DFT results

The (0 1 0) surface of triclinic Mg15HgCd8Te8Se16 (P1) was studied in r²SCAN, where its surface energy γ equals 0.32 J/m^2.
rhombohedral hafnium molybdenum nitride (HfMoN2) (R-3m) was studied in HSE, where its formation energy from the elements equals -0.94 eV per atom.
tetragonal yttrium rhodium silicide (YRh2Si2) (I4/mmm) was studied in r²SCAN, where its elongation of the Wulff shape equals 1, its Wulff shape flatness equals 1.26, its fractional area of the dominant set of symmetry-equivalent faces on the Wulff polyhedron equals 36.2 %, its average surface energy γ_avg of the Wulff particle equals 1.83 J/m^2, its energy of formation of a 5 nm nanocrystal equals -0.956 eV per atom and its Wadell sphericity of the Wulff polyhedron equals 0.95.
orthorhombic scandium nickel silicide (ScNiSi3) (Cmmm) was studied in r2SCAN+rVV10, where its formation energy from the elements equals -0.66 eV per atom.
orthorhombic Bi2GeO5 (Cmc2_1) was studied in an optimally tuned hybrid (PBE-based), where its optimally tuned short-range exact-exchange fraction equals 25.1 % and its Wannier function spread (tuning orbital) equals 1.03 Å².
Within r²SCAN, the (1 3 0) surface of orthorhombic Pd-Ga-Al compound Pd5GaAl2 (Cmmm) is found to have a work function of 4.29 eV.
Within r²SCAN, La6Sn3N2 (I4/mmm) is found to have a formation energy from the elements of -1.16 eV per atom.
hexagonal manganese aluminum silicide (MnAl2Si) (P6_3/mmc) was studied in r2SCAN+rVV10, where its mean atomic volume equals 13.6 A^3/atom.
orthorhombic Pt-Au-Zn compound Pt4AuZn (Cmmm) was studied in r²SCAN, where its magnetic moment per atom equals 0.00 μ_B/atom.
Within r²SCAN, chalcopyrite CuAlS2 (I-42d) is found to have an electron effective mass for density of states calculations of 0.54 mₑ, a density of states effective mass of holes mdh of 1.46 mₑ, a closest approach in energy of the next band to the lowest conduction band in the vicinity of the CBM of 0.02 eV, an electron effective mass in the lightest direction of 0.34 mₑ, a maximum directional electron effective mass of 0.62 mₑ and an energy separation between the CBM and the opposite-spin conduction band edge of 0.00 eV. In experiments on CuAlS2 (I-42d), the electron mass is 0.12 m_e (single crystal, exciton reflectivity analysis).
orthorhombic iridium silicide (Ir3Si4) (Pnma) was studied in r²SCAN, where its formation energy from the elements equals -0.71 eV per atom.
Within r²SCAN, hexagonal Er-Ag-Pb compound ErAgPb (P-62m) is found to have a shear elastic modulus of 36 GPa and an elastic modulus (E) of 92 GPa.